First-principles data

[ωB97X-D3(BJ)] product-side complex on the gas-phase ligand-exchange pathway from HfF₄ + SiH₂I₂ to HfF₃I + SiH₂FI, singlet: Si-F distance (bond that the reaction forms) = 1.65 Å, Si-F Mayer bond order (bond that the reaction forms) = 0.88
[ωB97X-D3(BJ)] transition state for gas-phase ligand exchange between SiH₃F and BH₃ to give SiH₄ and BH₂F, singlet path: Si-F distance (breaking bond) = 1.86 Å, Si-F Mayer bond order (breaking bond) = 0.54, B-H distance (breaking bond) = 1.29 Å, B-H Mayer bond order (breaking bond) = 0.56, Si-H distance (forming bond) = 1.72 Å, Si-H Mayer bond order (forming bond) = 0.42